Simulation summary

r2SCAN meta-GGA predicts that tetragonal Al4Ni15Mn (P4/mmm, no. 123) has a density of 7.87 g/cm³, an energy above competing phases of 5 meV/atom, a cohesive energy of 4.74 eV/atom and a states at Fermi level of 0.52 per eV per atom.
r2SCAN meta-GGA gives ferroelectric LiNbO3 (R3c) a density of 4.64 g/cm³, an energy above competing phases of -27 meV/atom and a cohesive energy of 6.09 eV/atom. In the lab, it shows a density of 4.628 g/cm³ (ilmenite, single crystal).
r2SCAN meta-GGA predicts that hexagonal ReHfSi (P-62m, no. 189) has a density of 13.89 g/cm³, an energy above competing phases of -226 meV/atom, a cohesive energy of 7.03 eV/atom and a states at Fermi level of 0.22 per eV per atom.
r2SCAN+rVV10 predicts that cubic TiPbO3 (Pm-3m, no. 221) has a density of 8.32 g/cm³, an energy above competing phases of 18 meV/atom and a cohesive energy of 5.88 eV/atom. In the lab, TiPbO3 (P4mm) shows a density of 7.9 g/cm³ (single crystal).
r2SCAN+rVV10 gives LiNbO3-type SnZnO3 (R3c, no. 161) a density of 6.90 g/cm³, an energy above competing phases of 22 meV/atom and a cohesive energy of 4.52 eV/atom.
r2SCAN+rVV10 predicts that Pd4Cu5Al (R-3m) has a density of 9.93 g/cm³, an energy above competing phases of 27 meV/atom, a cohesive energy of 4.53 eV/atom and a states at Fermi level of 0.36 per eV per atom.
rev-vdW-DF2 predicts that TiSn3O8 (Immm) has a density of 6.18 g/cm³ and an energy above competing phases of 27 meV/atom.
r2SCAN meta-GGA predicts that orthorhombic Ge2SiO6 (Ibam, no. 72) has a density of 3.30 g/cm³, an energy above competing phases of 76 meV/atom and a cohesive energy of 5.42 eV/atom.
r2SCAN meta-GGA predicts that LiNi4Ge2 (P42/mnm) has a density of 7.13 g/cm³, an energy above competing phases of 20 meV/atom, a cohesive energy of 4.27 eV/atom and a states at Fermi level of 0.47 per eV per atom.
r2SCAN meta-GGA gives tetragonal ordered Cd0.8Zn0.2Te (I-4, no. 82) a density of 5.68 g/cm³, an energy above competing phases of 3 meV/atom and a cohesive energy of 2.28 eV/atom.
r2SCAN meta-GGA predicts that rhombohedral CuCo4Ti3 (R-3m, no. 166) has a density of 7.35 g/cm³, an energy above competing phases of 29 meV/atom, a cohesive energy of 4.88 eV/atom and a states at Fermi level of 0.43 per eV per atom.
r2SCAN+rVV10 predicts that Ba2YInTe5 (Cmc21) has a density of 5.68 g/cm³, an energy above competing phases of -10 meV/atom and a cohesive energy of 4.23 eV/atom.
BEEF-vdW predicts that tetragonal SnPd6Hf (P4/mmm, no. 123) has a density of 11.65 g/cm³, an energy above competing phases of -1 meV/atom and a states at Fermi level of 0.19 per eV per atom.
r2SCAN meta-GGA predicts that orthorhombic Zn5Rb2As4 (Cmcm, no. 63) has a density of 5.45 g/cm³, an energy above competing phases of 4 meV/atom and a cohesive energy of 2.29 eV/atom.
r2SCAN+rVV10 predicts that orthorhombic PdNbTe5 (Cmcm, no. 63) has a density of 7.09 g/cm³, an energy above competing phases of -11 meV/atom, a cohesive energy of 3.81 eV/atom and a states at Fermi level of 0.25 per eV per atom.
r2SCAN meta-GGA predicts that monoclinic Ga2Te3 (Cc, no. 9) has a density of 5.37 g/cm³, an energy above competing phases of -2 meV/atom and a cohesive energy of 2.89 eV/atom. Experiment gives Ga2Te3 (F-43m) a cohesive energy of 3.04 eV per atom (heats of formation). Experiment gives Ga2Te3 (α, F-43m) a density of 5.57 g/cm³ (300 K).
r2SCAN+rVV10 predicts that tetragonal ordered AlSb0.5As0.5 (I-42d, no. 122) has a density of 4.04 g/cm³, an energy above competing phases of 18 meV/atom and a cohesive energy of 3.74 eV/atom.
r2SCAN+U gives HgMn15O4F24 (Cm) a density of 4.76 g/cm³.
r2SCAN+rVV10 predicts that triclinic Dy2Te5O13 (P-1, no. 2) has a density of 6.47 g/cm³ and an energy above competing phases of 7 meV/atom.
r2SCAN+rVV10 predicts that cubic CeTe (Fm-3m, no. 225) has a density of 6.76 g/cm³, an energy above competing phases of -91 meV/atom, a cohesive energy of 5.11 eV/atom and a states at Fermi level of 1.01 per eV per atom.
r2SCAN meta-GGA predicts that TiMoN2 (P4/mmm) has a density of 7.23 g/cm³, an energy above competing phases of 195 meV/atom, a cohesive energy of 6.02 eV/atom and a states at Fermi level of 0.47 per eV per atom.
DFT (PBEsol) predicts that tetragonal CoSc2 (I4/mcm, no. 140) has a density of 4.62 g/cm³, an energy above competing phases of 18 meV/atom and a states at Fermi level of 1.22 per eV per atom.
r2SCAN meta-GGA predicts that orthorhombic Lu3GdO6 (Ibca, no. 73) has a density of 9.00 g/cm³, an energy above competing phases of 9 meV/atom and a cohesive energy of 7.22 eV/atom.
r2SCAN meta-GGA predicts that orthorhombic HgTb4S2 (Cmcm, no. 63) has a density of 8.58 g/cm³, an energy above competing phases of 3 meV/atom and a states at Fermi level of 0.65 per eV per atom.
r2SCAN meta-GGA predicts that monoclinic TaO2 (P2_1/c, no. 14) has a density of 10.11 g/cm³, an energy above competing phases of 40 meV/atom and a cohesive energy of 7.40 eV/atom. Experimentally, TaO2 (tetragonal, P42/mnm) has a density of 10 g/cm³ (298 K).
r2SCAN meta-GGA gives triclinic SnHf7O16 (P1, no. 1) a density of 9.72 g/cm³, an energy above competing phases of 21 meV/atom and a cohesive energy of 7.42 eV/atom.
r2SCAN meta-GGA gives monoclinic RhTa5 (C2/m, no. 12) a density of 16.22 g/cm³, an energy above competing phases of -1 meV/atom, a cohesive energy of 7.78 eV/atom and a states at Fermi level of 0.55 per eV per atom.
r2SCAN+rVV10 predicts that orthorhombic Pd3Cs2S4 (Fmmm, no. 69) has a density of 5.08 g/cm³, an energy above competing phases of -81 meV/atom and a cohesive energy of 3.92 eV/atom. As measured, Pd3Cs2S4 (C2/m) has a density of 4.93 g/cm³ (pycnometry).
r2SCAN+rVV10 predicts that triclinic MnSb3C8N8H20F24 (P1, no. 1) has a density of 2.76 g/cm³, an energy above competing phases of 200 meV/atom and a cohesive energy of 4.05 eV/atom.
r2SCAN+rVV10 predicts that Cd2ZnTe3 (Cc) has a density of 5.77 g/cm³, an energy above competing phases of 4 meV/atom and a cohesive energy of 2.49 eV/atom.
r2SCAN+rVV10 predicts that monoclinic Ho2CaTe2Se2 (P2/m, no. 10) has a density of 6.17 g/cm³ and an energy above competing phases of 24 meV/atom.
r2SCAN+U gives tetragonal CrLi2NaO4 (I-42m, no. 121) a density of 2.83 g/cm³ and an energy above competing phases of -1 meV/atom.